DFT results

GeSi7 [P-43m], Al substituting for Si (next to 1 Ge and 3 Si), 1 in 28 by GGA-PBEsol → lattice constant a 5.482 Å, mean distance from the doped site to its 4 nearest neighbours 2.433 Å, change in volume per atom 0.745 %
TiSi3C4 [R3m] by GGA-PBEsol → lattice constant a 3.128 Å, lattice constant c 31.18 Å
Cd5S4Se [Cm], In replacing Cd (In_Cd) (site 3 of 5), 1/15 substitution by GGA-PBEsol → lattice constant a 13.86 Å, lattice constant b 4.182 Å, lattice constant c 10.24 Å, mean distance from the doped site to its 4 nearest neighbours 2.572 Å, change in volume per atom 1.198 %
InGa2As2Sb [Cm], -1% biaxial strain in the (001) plane, indexed on the ordered cell by GGA-PBEsol → lattice constant a 7.291 Å, lattice constant b 12.54 Å, lattice constant c 4.149 Å